Calculated properties

Task: estimate the rSCAN result for orthorhombic Zr$_{2}$ScRu$_{3}$P$_{3}$ (Amm2) (remark: doubtful: it includes the strain energy of another functional's geometry).
Answer: formation energy referenced to the P-62m phases of ScRuP and ZrRuP 7.901 meV per atom